Crystal; Case; Theory; Remark; Zr 3d binding energy relative to gas-phase ZrF4 (solid referenced to the Fermi level, gas to the vacuum level) [eV]
monoclinic ZrO2(010) between TiN(001) electrodes with 5.5 more O per nm²; "Zr atom (bonded to 6 O at 2.04 to 2.26 Å and 1 F at 2.21 Å; bonded to the added F; 3.4 Å into the monoclinic ZrO2(010) from the electrode's outer plane) at interstitial F (2.1 Å into the monoclinic ZrO2(010) from the electrode's outer plane) in a stack"; r2SCAN ΔSCF; "atoms' shifts narrowly missed their lab check; one small model of the interface; includes a wider rearrangement of the stack; a final state screened by an electron from the metal, up to 1 eV under the poorly screened one; the oxide's binding energies are probably too high"; -9.20